Se on the N site of a two-Si-coordinated N dangling bond near the interface of Si3N4 on the polar surfaces of Al0.25Ga0.75N, 1.8 Å into the amorphous Si3N4 from interface 2, the N face, (000-1), of Al0.25Ga0.75N against Si3N4 by r2SCAN (remark: one site in one model; shallow levels aren't counted) → thermodynamically stable charge state for EF at the Al0.25Ga0.75N valence band maximum 2 e, equilibrium charge state with EF at the conduction band edge of Al0.25Ga0.75N 0.00 e
N on O's site near the interface of SiO2 on the polar faces of Al0.25Ga0.75N, 2.5 Å into the amorphous SiO2 from interface 2, the N face, (000-1), of Al0.25Ga0.75N against SiO2, at a site bonded to 2 Si by HISS (remark: one site in one model; shallow levels aren't counted; includes a wider rearrangement of the stack; a more oxidized form may be more stable) → thermodynamically stable charge state for EF at the Al0.25Ga0.75N valence band maximum 3 e, equilibrium charge state with EF at the conduction band edge of Al0.25Ga0.75N -1 e